[r2SCAN ΔSCF on r2SCAN+rVV10 geometries] TiN(111), with a full layer of NH in the places of the next N, Xe atom (no bond to the surface) of reacted XeF2 (split into Xe (with no bond to the surface) and 2 × F (on Ti)), coverage 1.08 per nm² (remark: not checked against measurements; an idealized termination; other products may be lower): initial-state part of the Xe 3d5/2 shift (relative to Xe bonded to 2 F in gaseous XeF2, after adding the adsorbate-free surface's work function) = -4.32 eV